thermal atomic layer deposition of Ru on Ru(0001) using CpRu(CO)2Et and (CH₃)₃CNH₂, doses: 10 Pa for 2 s then 100 Pa for 10 s, with 5 s purges
functional: a mean-field microkinetic model on rev-vdW-DF2 (worse than guessing on published processes)
remark: this model missed its lab check; the model has no sink for the precursor's carbon, so any that stays limits growth; no growth of Ru, with solid C favoured; that may be false, as this functional puts deposition too far uphill
net Ru gain per ALD cycle at a substrate temperature of 100 °C: 0.00 atoms/nm²
net Ru gain per ALD cycle at a substrate temperature of 200 °C: 0.00 atoms/nm²
net Ru gain per ALD cycle at a substrate temperature of 300 °C: 0.00 atoms/nm²
net Ru gain per ALD cycle at a substrate temperature of 400 °C: 0.00 atoms/nm²